Simulation summary

GGA-PBEsol gives Br3 I3 K2 Li3 Tl1 (space group Cm, no. 8) a mean distance from Tl to its 6 nearest neighbours of 3.329 Å and a mean distance from K to its 6 nearest neighbours of 3.321 Å.